Simulation summary

## HfSi2GeS8 (Cmm2)
HSE06 results
remark: doubtful: it includes the strain energy of another functional's geometry
ΔEf: -0.5 eV atom⁻¹

## Sr2BiH2 (I4/mmm)
r2SCAN results
volume: 24 Å³/atom

## TiIr7 (Fm-3m), ε_biax = +1% in the (001) plane
GFN1-xTB (tight binding) results
remark: without LO-TO splitting
highest Γ-point phonon frequency: 171 cm-1

## Ga3AlNAs3 (P3m1)
r2SCAN results
lowest Γ-point phonon frequency excluding acoustic modes (imaginary reported as negative): 51.31 cm-1

## TaP (Cmcm)
HSE06 results
density of electronic states g(E) within roughly 0.2 eV on either side of the Fermi level: 0.332 states/eV per atom
⟨vF⟩: 5.499 10⁵ m/s

## BaAg2TiF8 (P2/m), +1.5% biaxial strain in the (100) plane, other dimensions held
B3PW91 results
calculated band gap: 4.1 eV

## VTa2Mo (P4/mmm)
HSE06 results
density of electronic states g(E) within roughly 0.2 eV on either side of the Fermi level: 1.004 states/eV per atom
⟨vF⟩: 5.341 10⁵ m/s

## AlIn2GaO4F4 (Cm)
PBEsol results
remark: doubtful: the cell and its end members may not have kept one structure
ΔE_mix vs. P3m1 AlGa3O4F4 and P3m1 AlIn3O4F4: 23.63 meV per atom